Calculated properties

When the first intermediate in the aqueous cleavage of the In-O bond of In(OH)2(H2O)-OSi(OH)3 (a cluster model of a silicate of In) by F⁻ (3 further explicit waters, etchant at 1 mol/L, a path on which the metal first binds the new group; at this point: with the bond whole and a new group other than water on the metal) is calculated with B3LYP-D4/C-PCM, the In-O bond distance (bond to the leaving group) is 2.112 Å, the new In–F bond length is 2.142 Å and the angle θ between the newly formed bond and the bond to the leaving group (LG) is 91 degrees.